DFT results

Calculations on the neutral Vac_Y defect (17-fold site) in Al2Zn9Y3 in #12 (relative to the pure elements, supercell of 28 atoms) with PBEsol yield a formation enthalpy of 3.5 eV.
With r2SCAN+D3(BJ), we obtain for a neutral Bi vacancy in a sheet of BiRhBr6 (32-atom cell) a calculated largest Eg near the Fermi energy of 1.347 eV and a calculated energy of the lowest unoccupied state relative to the highest occupied state of 0.147 eV.
Calculations on the neutral Vac_Ni defect (next to 10 Ni and 2 Sn) in SnNi5 in #155 (supercell size: 24 atoms) with PBEsol (remark: doubtful) yield a M_tot per cell of 1.833 Bohr magnetons.
With PBEsol, we obtain for Ga-site vanadium in D03 GaFe3 in #225 (1 of 8 replaced) (remark: doubtful) a ΔE_sub of -0.2 eV.
Calculations on the neutral Mo_i defect in Mo3TaSe6Te2 in #1 (supercell size: 24 atoms) with r2SCAN+rVV10 (remark: doubtful: the cells may differ in a second way, such as a distortion that only some of them made, so their differences needn't come from the stated change) yield a largest host-atom relaxation distance of 1.113 Å.
Calculations on the Pt_Ni defect (next to 8 Ni and 4 Si) in Ni6VSi in #123 (4.17% Pt doping) with HSE12s (remark: doubtful: the average over energy may be far from the value at the Fermi level itself, and can even change the other way) yield a DOS near EF (about ±0.4 eV) of 0.450 states/eV per atom.
With PBEsol, we obtain for Y2VRh3 in R-3m a calculated bandgap of 0.0 eV.
Calculations on the AlPt5 (110) surface in #123 (5.9-Å-thick slab) with LDA yield a DOS near EF (about ±0.2 eV) of 1.194 states/eV per atom.
With vdW-DF-C09, we obtain for the neutral N_i defect in Cr5S8 in #12 (26-atom host supercell, Cr-rich regime) (remark: not the ground state; doubtful: it includes the strain energy of another functional's geometry) a formation enthalpy of 1.5 eV.
With PBEsol, we obtain for the N_O defect (1-fold site) in CuSeO4 in #62 (1 of 32 replaced) a largest local spin magnetic moment μ_spin of 0.701 Bohr magnetons.
Calculations on an atomically thin sheet of PtLaI in #164 (1 ML) with vdW-DF-cx yield an ionization energy of 5.0 eV.
With LDA, we obtain for the Ni_Si defect in Sc4SiTe3 in #139 (1 of 4 replaced) (remark: doubtful: it includes the strain energy of another functional's geometry) a ΔE_sub of 1.5 eV.
With PET-OMat-S+D3(BJ) (machine-learned potential), we obtain for Sb2S2Te in #166 a cell volume per atom of 27 Å³/atom.
With r²SCAN, we obtain for Ga6P5As in P31m an enthalpy of formation of -0.5 eV atom⁻¹.
With PBEsol, we obtain for a (101)-cut slab of IrTa (slab thickness ca. 11 Å, Miller indices {210} in the underlying cubic lattice, Co substitution at the outermost Ir positions) a DOS near EF (about ±0.2 eV) of 0.965 states/eV per atom.
Calculations on an atomically thin sheet of H3OBr in #160 (3 layers thick) with r2SCAN+D3(BJ) yield a conduction-band effective mass of 0.47 m_0.